Simulation summary

Formula	Space group	Method	Density [g/cm³]	Energy above competing phases [meV/atom]	Cohesive energy [eV/atom]	States at Fermi level [per eV per atom]
tetragonal LiPtH2	P4/mmm	r²SCAN	9.63	19	3.41	0.13